{"compound": "gas-phase reaction NbCl5(NHMe2) → NbCl5 + HNMe2", "method": "ωB97M(2)//PBE0-D3(BJ)", "remark": "not checked against measurements", "bond dissociation enthalpy, ΔH_298 [kJ mol⁻¹]": 124.3}